{"compound": "Sb4Se3", "space_group": "R-3m, #166", "method": "r2SCAN+D3(BJ)", "cell length a [Å]": 4.118, "c-axis lattice parameter [Å]": 81.07, "ρ_calc [g/cm^3]": 6.059, "average nearest-neighbor distance ⟨dNN⟩ [Å]": 2.849}
{"compound": "LaAuAsH", "space_group": "P3m1, #156", "method": "hybrid DFT (HSE06)", "cell length a [Å]": 4.358, "c-axis lattice parameter [Å]": 4.549, "ρ_calc [g/cm^3]": 9.140, "average nearest-neighbor distance ⟨dNN⟩ [Å]": 2.172, "average bond length from As to its 3 closest atoms [Å]": 2.606}